Relaxed structures from a DFT study of these cases:
- tricarbonyl(1,3-cyclohexadiene)ruthenium adsorbed on a full inhibitor layer of ethanol (bound by EtOH → C2H5O* + ½ H2; 6.7 per nm²) on bare TiN(100)
- the reaction Ru(chd)(CO)3 → C9H7O3Ru* + H* (by C-H scission, on the surface's metal atoms; Ru(chd)(CO)3 = tricarbonyl(1,3-cyclohexadiene)ruthenium) at a full inhibitor layer of ethanol (bound by EtOH → C2H5O* + ½ H2; 6.7 per nm²) on bare TiN(100)
- the reaction [C2H5O]* + Ru(chd)(CO)3 → [C2H5O]Ru(chd)(CO)2* + CO (Ru(chd)(CO)3 = tricarbonyl(1,3-cyclohexadiene)ruthenium) at a full inhibitor layer of ethanol (bound by EtOH → C2H5O* + ½ H2; 6.7 per nm²) on bare TiN(100)
- tricarbonyl(1,3-cyclohexadiene)ruthenium adsorbed on a full inhibitor layer of ethanol (bound by EtOH → C2H5O* + ½ H2; 6.7 per nm²), less one molecule per cell, on bare TiN(100)
- the reaction Ru(chd)(CO)3 → Ru(chd)(CO)2* + CO* (Ru(chd)(CO)3 = tricarbonyl(1,3-cyclohexadiene)ruthenium) at a full inhibitor layer of ethanol (bound by EtOH → C2H5O* + ½ H2; 6.7 per nm²), less one molecule per cell, on bare TiN(100)
- the reaction [C2H5O]* + Ru(chd)(CO)3 → [C2H5O]Ru(chd)(CO)2* + CO (Ru(chd)(CO)3 = tricarbonyl(1,3-cyclohexadiene)ruthenium) at a full inhibitor layer of ethanol (bound by EtOH → C2H5O* + ½ H2; 6.7 per nm²), less one molecule per cell, on bare TiN(100)

They can include metastable forms and reference structures, such as a clean host or a free molecule. Learned potentials proposed many of the starting structures, and made any amorphous part.

A slab (C22H55N80O11Ti80), relaxed in r2SCAN+rVV10 with the first 80 atoms held:
248
Lattice="13.3585 0 0 0 13.3585 0 0 0 25" pbc="T T F"
N 0 0 6
N 6.679 0 6
Ti 4.676 0.668 6
Ti 11.355 0.668 6
N 2.672 1.336 6
N 9.351 1.336 6
Ti 0.668 2.004 6
Ti 7.347 2.004 6
N 5.343 2.672 6
N 12.023 2.672 6
Ti 3.34 3.34 6
Ti 10.019 3.34 6
N 1.336 4.008 6
N 8.015 4.008 6
Ti 6.011 4.676 6
Ti 12.691 4.676 6
N 4.008 5.343 6
N 10.687 5.343 6
Ti 2.004 6.011 6
Ti 8.683 6.011 6
N 0 6.679 6
N 6.679 6.679 6
Ti 4.676 7.347 6
Ti 11.355 7.347 6
N 2.672 8.015 6
N 9.351 8.015 6
Ti 0.668 8.683 6
Ti 7.347 8.683 6
N 5.343 9.351 6
N 12.023 9.351 6
Ti 3.34 10.019 6
Ti 10.019 10.019 6
N 1.336 10.687 6
N 8.015 10.687 6
Ti 6.011 11.355 6
Ti 12.691 11.355 6
N 4.008 12.023 6
N 10.687 12.023 6
Ti 2.004 12.691 6
Ti 8.683 12.691 6
Ti 0 0 8.112
Ti 6.679 0 8.112
N 4.676 0.668 8.112
N 11.355 0.668 8.112
Ti 2.672 1.336 8.112
Ti 9.351 1.336 8.112
N 0.668 2.004 8.112
N 7.347 2.004 8.112
Ti 5.343 2.672 8.112
Ti 12.023 2.672 8.112
N 3.34 3.34 8.112
N 10.019 3.34 8.112
Ti 1.336 4.008 8.112
Ti 8.015 4.008 8.112
N 6.011 4.676 8.112
N 12.691 4.676 8.112
Ti 4.008 5.343 8.112
Ti 10.687 5.343 8.112
N 2.004 6.011 8.112
N 8.683 6.011 8.112
Ti 0 6.679 8.112
Ti 6.679 6.679 8.112
N 4.676 7.347 8.112
N 11.355 7.347 8.112
Ti 2.672 8.015 8.112
Ti 9.351 8.015 8.112
N 0.668 8.683 8.112
N 7.347 8.683 8.112
Ti 5.343 9.351 8.112
Ti 12.023 9.351 8.112
N 3.34 10.019 8.112
N 10.019 10.019 8.112
Ti 1.336 10.687 8.112
Ti 8.015 10.687 8.112
N 6.011 11.355 8.112
N 12.691 11.355 8.112
Ti 4.008 12.023 8.112
Ti 10.687 12.023 8.112
N 2.004 12.691 8.112
N 8.683 12.691 8.112
Ti 4.674 0.64 10.223
Ti 11.363 0.71 10.215
N 9.35 1.332 10.241
Ti 0.672 2.004 10.222
Ti 7.351 2.007 10.228
N 5.346 2.674 10.246
Ti 3.341 3.333 10.225
Ti 10.024 3.366 10.225
N 1.333 4.021 10.238
Ti 12.651 4.639 10.216
Ti 6.018 4.713 10.222
Ti 2.042 6.04 10.218
Ti 8.677 5.979 10.228
N 0.003 6.667 10.237
Ti 4.668 7.32 10.222
Ti 11.354 7.362 10.221
N 9.346 8.005 10.235
Ti 0.665 8.687 10.224
Ti 7.346 8.681 10.223
N 5.342 9.352 10.246
Ti 3.331 10.011 10.226
Ti 10.021 10.018 10.22
N 1.339 10.699 10.232
Ti 12.684 11.312 10.22
Ti 6.014 11.385 10.222
N 10.684 12.032 10.236
Ti 2.04 12.72 10.218
Ti 8.643 12.658 10.21
N 0.003 13.348 10.236
N 6.677 0.006 10.265
N 2.676 1.342 10.258
N 12.021 2.669 10.264
N 8.013 4.002 10.263
N 4.01 5.338 10.267
N 10.684 5.351 10.266
N 6.682 6.685 10.263
N 2.673 8.021 10.259
N 12.021 9.345 10.255
N 8.011 10.678 10.259
N 4.009 12.016 10.268
Ti 13.354 0.021 12.207
Ti 9.358 1.331 12.213
Ti 5.344 2.669 12.214
Ti 1.331 3.994 12.215
Ti 13.354 6.702 12.205
Ti 9.361 8.027 12.215
Ti 5.341 9.351 12.214
Ti 1.318 10.676 12.221
Ti 10.694 12.004 12.208
N 4.673 0.682 12.317
N 11.349 0.651 12.343
N 0.665 2.003 12.3
N 7.349 1.999 12.299
N 3.336 3.335 12.31
N 10.028 3.324 12.309
N 6.019 4.666 12.31
N 12.702 4.677 12.317
N 1.989 6.015 12.326
N 8.681 6.017 12.302
N 4.672 7.364 12.312
N 11.362 7.362 12.302
N 0.657 8.685 12.309
N 7.346 8.691 12.31
N 3.333 10.009 12.307
N 10.033 10.015 12.306
N 6.016 11.339 12.307
N 12.687 11.363 12.337
N 1.987 12.695 12.331
N 8.698 12.692 12.321
Ti 10.708 5.334 12.532
Ti 3.993 5.352 12.547
Ti 3.989 12.029 12.539
Ti 2.674 1.35 12.573
Ti 12.024 2.658 12.608
Ti 8.006 4.007 12.56
Ti 6.696 6.682 12.577
Ti 2.673 8.028 12.568
Ti 12.02 9.35 12.622
Ti 8.009 10.673 12.552
Ti 6.694 13.356 12.57
O 6.679 0.099 14.378
O 2.569 1.361 14.395
O 12.086 2.629 14.407
O 8.062 3.859 14.368
O 4.03 5.192 14.361
O 10.701 5.523 14.354
O 6.686 6.805 14.374
O 2.558 8.02 14.393
O 12.05 9.357 14.43
O 8.158 10.671 14.369
O 4.022 11.846 14.359
H 10.095 7.465 14.69
H 4.437 9.884 14.775
H 0.22 11.538 14.82
H 4.359 3.233 14.855
H 13.34 4.928 14.947
H 10.056 11.265 14.871
H 1.251 10.083 14.975
H 0.757 0.732 15.12
H 8.518 1.994 15.084
H 9.841 3.179 15.091
H 1.163 3.583 15.053
H 5.72 4.357 15.149
H 2.004 6.202 15.128
H 0.711 7.426 15.06
H 5.743 11.052 15.125
C 4.629 4.244 15.207
C 10.078 6.467 15.178
H 6.416 8.673 15.155
C 4.656 10.893 15.169
H 2.094 12.916 15.212
C 1.837 0.615 15.331
H 4.955 0.614 15.337
H 6.199 1.88 15.262
C 8.769 3.054 15.272
H 9.026 6.187 15.31
C 1.783 7.263 15.285
C 9.023 11.295 15.271
C 6.035 0.8 15.407
H 5.057 7.534 15.356
C 6.152 7.627 15.377
C 0.451 10.672 15.441
H 8.732 12.349 15.37
C 0.3 4.065 15.532
C 12.565 9.828 15.641
C 12.504 3.092 15.657
H 11.658 3.592 16.147
H 11.791 10.42 16.149
H 12.786 2.23 16.276
H 11.853 6.844 16.333
H 12.787 8.971 16.29
H 0.826 11.04 16.399
H 0.62 4.416 16.517
C 10.807 6.58 16.503
H 9.324 9.556 16.504
C 4.146 4.407 16.635
C 8.985 10.589 16.612
H 3.092 10.729 16.646
C 4.156 10.965 16.599
C 2.139 1.067 16.746
C 8.42 3.424 16.702
H 3.063 4.283 16.69
C 6.701 7.248 16.74
C 2.073 7.643 16.723
C 6.574 0.377 16.761
H 7.771 7.455 16.8
H 7.633 0.625 16.855
H 1.885 2.118 16.888
H 7.356 3.274 16.897
H 8.654 4.474 16.884
H 6.546 6.185 16.932
H 3.132 7.492 16.941
H 1.831 8.689 16.916
H 6.463 12.658 16.893
H 3.202 0.941 16.96
H 4.399 5.397 17.017
H 10.775 5.631 17.043
H 7.963 10.576 16.999
H 4.307 11.964 17.01
H 10.354 7.349 17.134
H 4.693 10.247 17.224
H 4.61 3.656 17.28
H 9.625 11.094 17.34
H 8.99 2.813 17.406
H 1.489 7.019 17.405
H 1.569 0.471 17.464
H 6.199 7.822 17.524
H 6.033 0.883 17.565

A slab (C22H55N80O11Ti80), relaxed in r2SCAN+rVV10 with the first 80 atoms held:
248
Lattice="13.3585 0 0 0 13.3585 0 0 0 25" pbc="T T F"
N 0 0 6
N 6.679 0 6
Ti 4.676 0.668 6
Ti 11.355 0.668 6
N 2.672 1.336 6
N 9.351 1.336 6
Ti 0.668 2.004 6
Ti 7.347 2.004 6
N 5.343 2.672 6
N 12.023 2.672 6
Ti 3.34 3.34 6
Ti 10.019 3.34 6
N 1.336 4.008 6
N 8.015 4.008 6
Ti 6.011 4.676 6
Ti 12.691 4.676 6
N 4.008 5.343 6
N 10.687 5.343 6
Ti 2.004 6.011 6
Ti 8.683 6.011 6
N 0 6.679 6
N 6.679 6.679 6
Ti 4.676 7.347 6
Ti 11.355 7.347 6
N 2.672 8.015 6
N 9.351 8.015 6
Ti 0.668 8.683 6
Ti 7.347 8.683 6
N 5.343 9.351 6
N 12.023 9.351 6
Ti 3.34 10.019 6
Ti 10.019 10.019 6
N 1.336 10.687 6
N 8.015 10.687 6
Ti 6.011 11.355 6
Ti 12.691 11.355 6
N 4.008 12.023 6
N 10.687 12.023 6
Ti 2.004 12.691 6
Ti 8.683 12.691 6
Ti 0 0 8.112
Ti 6.679 0 8.112
N 4.676 0.668 8.112
N 11.355 0.668 8.112
Ti 2.672 1.336 8.112
Ti 9.351 1.336 8.112
N 0.668 2.004 8.112
N 7.347 2.004 8.112
Ti 5.343 2.672 8.112
Ti 12.023 2.672 8.112
N 3.34 3.34 8.112
N 10.019 3.34 8.112
Ti 1.336 4.008 8.112
Ti 8.015 4.008 8.112
N 6.011 4.676 8.112
N 12.691 4.676 8.112
Ti 4.008 5.343 8.112
Ti 10.687 5.343 8.112
N 2.004 6.011 8.112
N 8.683 6.011 8.112
Ti 0 6.679 8.112
Ti 6.679 6.679 8.112
N 4.676 7.347 8.112
N 11.355 7.347 8.112
Ti 2.672 8.015 8.112
Ti 9.351 8.015 8.112
N 0.668 8.683 8.112
N 7.347 8.683 8.112
Ti 5.343 9.351 8.112
Ti 12.023 9.351 8.112
N 3.34 10.019 8.112
N 10.019 10.019 8.112
Ti 1.336 10.687 8.112
Ti 8.015 10.687 8.112
N 6.011 11.355 8.112
N 12.691 11.355 8.112
Ti 4.008 12.023 8.112
Ti 10.687 12.023 8.112
N 2.004 12.691 8.112
N 8.683 12.691 8.112
Ti 4.672 0.641 10.223
Ti 11.362 0.711 10.217
N 9.349 1.334 10.241
Ti 0.673 2.001 10.224
Ti 7.35 2.008 10.228
N 5.345 2.673 10.245
Ti 3.34 3.329 10.223
Ti 10.023 3.366 10.223
N 1.333 4.02 10.237
Ti 12.651 4.639 10.216
Ti 6.017 4.713 10.222
Ti 2.043 6.041 10.216
Ti 8.674 5.981 10.228
N 0.003 6.667 10.236
Ti 4.671 7.323 10.224
Ti 11.354 7.362 10.222
N 9.346 8.006 10.236
Ti 0.668 8.684 10.218
Ti 7.348 8.684 10.232
N 5.345 9.352 10.245
Ti 3.338 10.007 10.222
Ti 10.015 10.018 10.225
N 1.34 10.698 10.231
Ti 12.68 11.314 10.216
Ti 6.02 11.385 10.224
N 10.683 12.034 10.235
Ti 2.041 12.722 10.213
Ti 8.644 12.661 10.208
N 0.002 13.347 10.235
N 6.676 0.008 10.265
N 2.676 1.34 10.26
N 12.021 2.669 10.265
N 8.012 4.003 10.262
N 4.01 5.338 10.267
N 10.684 5.352 10.266
N 6.682 6.686 10.266
N 2.675 8.021 10.257
N 12.02 9.346 10.256
N 8.012 10.68 10.259
N 4.011 12.016 10.269
Ti 13.35 0.013 12.207
Ti 9.359 1.334 12.214
Ti 5.338 2.67 12.215
Ti 1.332 3.992 12.211
Ti 13.356 6.701 12.205
Ti 9.36 8.024 12.217
Ti 5.346 9.351 12.22
Ti 1.328 10.677 12.207
Ti 10.69 12.007 12.208
N 4.664 0.683 12.326
N 11.35 0.652 12.346
N 0.668 2.002 12.305
N 7.347 2.001 12.297
N 3.333 3.332 12.298
N 10.025 3.325 12.304
N 6.016 4.666 12.307
N 12.703 4.676 12.316
N 1.989 6.014 12.324
N 8.675 6.019 12.305
N 4.67 7.364 12.317
N 11.365 7.362 12.31
N 0.662 8.686 12.305
N 7.351 8.688 12.314
N 3.33 10.006 12.294
N 10.029 10.018 12.318
N 6.029 11.343 12.299
N 12.692 11.366 12.337
N 1.988 12.686 12.331
N 8.696 12.697 12.319
Ti 10.709 5.327 12.522
Ti 3.989 5.352 12.534
Ti 3.992 12.026 12.53
Ti 6.695 0.001 12.575
Ti 2.67 1.338 12.592
Ti 12.025 2.664 12.607
Ti 8.001 4.008 12.559
Ti 6.691 6.684 12.588
Ti 2.671 8.031 12.574
Ti 12.026 9.355 12.577
Ti 8.015 10.687 12.584
O 10.687 5.507 14.349
O 4.077 11.762 14.342
O 6.647 0.106 14.373
O 2.538 1.356 14.406
O 12.061 2.675 14.408
O 8.056 3.843 14.366
O 4.009 5.155 14.353
O 6.655 6.778 14.387
O 2.54 8.01 14.398
O 12.145 9.444 14.409
O 8.116 10.591 14.389
H 4.612 9.785 14.507
H 10.146 7.469 14.6
H 4.457 3.182 14.688
H 0.567 1.085 14.898
H 8.413 1.931 15.016
H 9.809 3.028 15.01
H 13.148 5.073 14.979
H 0.671 7.447 15.037
C 4.742 10.753 15.044
H 12.926 11.245 15.005
H 1.022 3.787 15.109
C 4.628 4.177 15.144
H 1.926 6.18 15.054
C 10.069 6.495 15.123
H 0.679 9.864 15.085
H 5.815 10.979 15.074
C 8.738 2.966 15.224
H 5.711 4.361 15.163
H 9.004 6.255 15.228
H 8.375 8.749 15.234
H 9.807 9.79 15.217
H 4.904 0.628 15.299
H 6.184 1.86 15.31
C 1.736 7.239 15.256
C 12.991 10.175 15.258
H 1.847 12.289 15.305
C 5.985 0.782 15.409
C 1.564 1.063 15.371
H 4.938 7.243 15.38
H 6.191 8.498 15.381
C 8.718 9.786 15.367
C 6.018 7.415 15.462
C 0.129 4.225 15.572
C 12.371 3.206 15.663
C 1.804 13.087 16.044
H 1.569 1.864 16.123
H 11.476 3.688 16.075
H 12.643 2.38 16.334
H 11.808 6.875 16.327
H 3.108 10.339 16.38
C 4.175 10.557 16.436
H 2.98 3.937 16.513
C 4.048 4.155 16.545
C 10.75 6.646 16.469
H 0.411 4.584 16.565
H 2.756 13.09 16.575
C 8.465 3.314 16.674
C 2.027 7.541 16.712
C 12.622 9.971 16.714
C 6.47 0.293 16.759
C 6.555 6.913 16.789
C 8.371 10.272 16.76
H 1 12.882 16.757
H 7.539 0.477 16.875
H 7.401 3.223 16.905
H 8.771 4.342 16.876
H 6.463 5.828 16.853
H 7.609 7.172 16.91
H 3.079 7.349 16.93
H 4.67 9.716 16.928
H 7.293 10.224 16.932
H 11.597 10.3 16.896
H 8.692 11.307 16.893
H 6.299 12.579 16.858
H 4.188 5.121 17.035
H 10.297 7.462 17.038
H 1.809 8.581 16.956
H 12.699 8.919 16.99
H 4.32 11.449 17.046
H 4.541 3.388 17.147
H 10.669 5.728 17.055
H 9.019 2.647 17.339
H 1.418 6.901 17.357
H 13.29 10.548 17.357
H 8.865 9.653 17.513
H 5.939 0.807 17.564
H 5.997 7.36 17.616

A slab (C31H63N80O14RuTi80), relaxed in r2SCAN+rVV10 with the first 80 atoms held:
269
Lattice="13.3585 0 0 0 13.3585 0 0 0 30" pbc="T T F"
N 0 0 6
N 6.679 0 6
Ti 4.676 0.668 6
Ti 11.355 0.668 6
N 2.672 1.336 6
N 9.351 1.336 6
Ti 0.668 2.004 6
Ti 7.347 2.004 6
N 5.343 2.672 6
N 12.023 2.672 6
Ti 3.34 3.34 6
Ti 10.019 3.34 6
N 1.336 4.008 6
N 8.015 4.008 6
Ti 6.011 4.676 6
Ti 12.691 4.676 6
N 4.008 5.343 6
N 10.687 5.343 6
Ti 2.004 6.011 6
Ti 8.683 6.011 6
N 0 6.679 6
N 6.679 6.679 6
Ti 4.676 7.347 6
Ti 11.355 7.347 6
N 2.672 8.015 6
N 9.351 8.015 6
Ti 0.668 8.683 6
Ti 7.347 8.683 6
N 5.343 9.351 6
N 12.023 9.351 6
Ti 3.34 10.019 6
Ti 10.019 10.019 6
N 1.336 10.687 6
N 8.015 10.687 6
Ti 6.011 11.355 6
Ti 12.691 11.355 6
N 4.008 12.023 6
N 10.687 12.023 6
Ti 2.004 12.691 6
Ti 8.683 12.691 6
Ti 0 0 8.112
Ti 6.679 0 8.112
N 4.676 0.668 8.112
N 11.355 0.668 8.112
Ti 2.672 1.336 8.112
Ti 9.351 1.336 8.112
N 0.668 2.004 8.112
N 7.347 2.004 8.112
Ti 5.343 2.672 8.112
Ti 12.023 2.672 8.112
N 3.34 3.34 8.112
N 10.019 3.34 8.112
Ti 1.336 4.008 8.112
Ti 8.015 4.008 8.112
N 6.011 4.676 8.112
N 12.691 4.676 8.112
Ti 4.008 5.343 8.112
Ti 10.687 5.343 8.112
N 2.004 6.011 8.112
N 8.683 6.011 8.112
Ti 0 6.679 8.112
Ti 6.679 6.679 8.112
N 4.676 7.347 8.112
N 11.355 7.347 8.112
Ti 2.672 8.015 8.112
Ti 9.351 8.015 8.112
N 0.668 8.683 8.112
N 7.347 8.683 8.112
Ti 5.343 9.351 8.112
Ti 12.023 9.351 8.112
N 3.34 10.019 8.112
N 10.019 10.019 8.112
Ti 1.336 10.687 8.112
Ti 8.015 10.687 8.112
N 6.011 11.355 8.112
N 12.691 11.355 8.112
Ti 4.008 12.023 8.112
Ti 10.687 12.023 8.112
N 2.004 12.691 8.112
N 8.683 12.691 8.112
Ti 4.674 0.63 10.22
N 9.355 1.334 10.247
Ti 0.659 1.973 10.249
Ti 7.361 2.009 10.241
N 5.347 2.671 10.246
Ti 3.339 3.332 10.221
Ti 10.018 3.354 10.243
N 1.331 4.011 10.234
Ti 12.652 4.641 10.211
Ti 6.021 4.709 10.226
Ti 2.045 6.04 10.204
Ti 8.668 5.971 10.231
N 0.001 6.666 10.23
Ti 4.668 7.32 10.221
Ti 11.346 7.357 10.21
N 9.344 8.008 10.232
Ti 0.664 8.685 10.208
Ti 7.349 8.684 10.228
N 12.02 9.35 10.242
N 5.346 9.352 10.242
Ti 3.344 10.013 10.219
Ti 10.02 10.033 10.228
N 1.337 10.695 10.233
Ti 6.026 11.385 10.221
Ti 12.678 11.354 10.246
N 10.685 12.037 10.247
Ti 2.019 12.718 10.23
Ti 8.667 12.674 10.238
N -0.001 13.347 10.205
N 6.683 0.008 10.265
Ti 11.37 0.694 10.267
N 2.674 1.339 10.26
N 12.02 2.669 10.275
N 8.012 4.002 10.271
N 4.012 5.335 10.261
N 10.68 5.347 10.269
N 6.68 6.685 10.268
N 2.674 8.023 10.255
N 8.016 10.684 10.261
N 4.012 12.013 10.264
Ti 5.343 2.677 12.212
Ti 1.338 3.988 12.202
Ti 13.355 6.689 12.195
Ti 9.355 8.034 12.212
Ti 5.343 9.352 12.214
Ti 1.33 10.674 12.209
Ti 13.355 0.03 12.297
N 4.676 0.676 12.298
N 11.35 0.677 12.333
Ti 9.368 1.346 12.286
N 0.682 2.032 12.317
N 7.337 2.016 12.307
N 3.339 3.335 12.305
N 10.024 3.352 12.326
N 6.011 4.671 12.322
N 12.702 4.688 12.327
N 1.988 6.005 12.299
N 8.66 6.024 12.307
N 4.661 7.362 12.295
N 11.366 7.359 12.27
N 0.663 8.676 12.285
N 7.349 8.69 12.301
N 3.334 9.999 12.316
N 10.025 9.999 12.318
N 6.023 11.342 12.307
N 12.699 11.321 12.316
Ti 10.707 11.975 12.29
N 2.017 12.673 12.29
N 8.683 12.686 12.314
Ti 2.697 1.32 12.541
Ti 3.984 5.351 12.53
Ti 10.696 5.351 12.514
Ti 2.658 8.02 12.547
Ti 12.033 2.698 12.646
Ti 7.997 4.016 12.646
Ti 6.68 6.691 12.565
Ti 12.032 9.326 12.551
Ti 8.007 10.689 12.587
Ti 3.997 12.004 12.581
Ti 6.689 13.353 12.57
O 10.629 5.685 14.333
C 0.033 -0.001 14.446
O 6.627 0.15 14.388
O 2.67 1.378 14.372
O 12.083 2.747 14.439
O 7.974 4.018 14.448
O 3.975 5.245 14.355
O 6.548 6.944 14.389
O 2.458 7.91 14.369
O 12.16 9.287 14.387
O 8.061 10.616 14.389
O 3.976 11.95 14.351
O 9.372 1.374 14.463
H 10.204 7.694 14.458
O 10.858 11.904 14.491
H 5.993 8.903 14.718
H 6.434 2.128 14.867
H 0.574 7.292 14.922
H 4.698 7.682 14.867
H 13.214 10.968 14.871
H 4.946 1.149 14.981
H 0.954 2.24 15.048
H 4.449 3.348 14.958
H 1.856 6.053 14.96
H 8.9 6.582 14.963
C 9.985 6.741 14.987
H 2.374 3.274 15.08
C 5.754 7.877 15.08
H 0.731 9.451 15.066
C 6.029 1.149 15.174
H 5.703 4.577 15.193
C 1.638 7.106 15.175
C 13.11 9.928 15.2
C 2.026 2.246 15.26
C 4.626 4.394 15.257
H 8.209 8.866 15.422
C 9.498 0.911 15.525
H 12.465 5.156 15.511
C 8.527 9.914 15.5
H 9.626 9.907 15.496
C 10.572 12.272 15.564
O 0.031 13.311 15.585
C 8.495 3.919 15.745
H 9.548 4.208 15.696
H 3.319 9.788 15.723
C 4.136 11.788 15.72
C 12.116 3.061 15.798
H 0.584 4.235 15.85
H 5.183 11.517 15.913
H 8.445 2.875 16.07
C 12.885 4.336 16.091
H 2.155 11.06 16.116
H 11.084 3.162 16.153
H 3.943 12.752 16.206
H 12.551 2.209 16.341
C 3.189 10.733 16.253
H 7.671 5.792 16.448
C 10.486 6.91 16.408
H 11.553 7.135 16.405
C 1.867 7.389 16.648
C 5.975 7.837 16.582
C 6.287 0.959 16.659
C 2.287 1.837 16.698
H 3.033 4.484 16.717
C 4.116 4.603 16.671
C 12.696 9.902 16.658
C 7.769 4.761 16.777
H 11.694 10.32 16.77
H 6.909 10.496 16.814
C 7.999 10.529 16.781
H 8.296 11.593 16.836
H 1.934 0.82 16.868
H 7.358 0.955 16.87
H 3.355 1.869 16.918
H 2.917 7.23 16.893
H 9.963 7.734 16.9
H 7.01 8.04 16.854
H 1.61 8.416 16.902
H 5.872 0.018 17.02
H 6.774 4.371 16.99
H 4.352 5.604 17.025
H 10.322 6 16.988
H 5.716 6.858 16.978
H 12.687 8.884 17.048
Ru 9.942 13.244 17.007
H 5.338 8.583 17.064
H 5.829 1.778 17.222
H 12.801 4.58 17.155
H 1.262 6.715 17.26
H 0.029 10.497 17.261
H 3.358 10.57 17.321
H 1.772 2.506 17.393
H 4.566 3.883 17.358
H 8.341 4.741 17.71
H 8.399 10.014 17.658
H 12.485 0.043 18.262
H 11.144 2.18 18.254
C 11.446 0.039 18.568
C 10.684 1.25 18.563
H 8.7 2.036 18.587
H 11.248 11.273 18.745
C 9.297 1.149 18.774
C 10.726 12.217 18.857
H 7.725 13.133 19.193
C 8.667 0.096 19.65
H 9.032 11.318 19.818
C 9.599 12.249 19.867
H 8.389 0.54 20.615
H 10.033 12.291 20.874
